Simulation summary

BiAlRhO6 in P-31c, #163 was studied in r2SCAN, where its elastic constant (C11) equals 307 GPa, its elastic constant (C12) equals 107 GPa, its elastic constant (C13) equals 97.3 GPa, its elastic constant (C33) equals 183 GPa, its elastic constant (C44) equals 112 GPa and its elastic constant (C15) equals 10.0 GPa. ZnFe(CO3)2 in P-1 was studied in r2SCAN+U, where its elastic constant (C24) equals 14.9 GPa, its elastic constant (C25) equals 0.0 GPa, its elastic constant (C26) equals 8.1 GPa, its elastic constant (C34) equals -2.5 GPa, its elastic constant (C35) equals -1.2 GPa and its elastic constant (C36) equals 1.2 GPa.